{"formula": "Co₆Mg₃Al₂Si", "sg": "Immm", "case": "at 1.5 GPa", "xc": "DFT-PBEsol", "density of states N(E) averaged over approximately EF ± 0.4 eV [states/eV per atom]": 0.654}
{"formula": "Sr₃Ag₂Zn₂Sb₄", "sg": "P3̄m1", "case": "+2.25% shear strain between [1-100] and [0001]", "xc": "DFT-PBEsol", "density of states N(E) averaged over approximately EF ± 0.4 eV [states/eV per atom]": 0.114, "E_strained − E_unstrained [meV per atom]": 0.704, "shearing stress [GPa]": 0.336}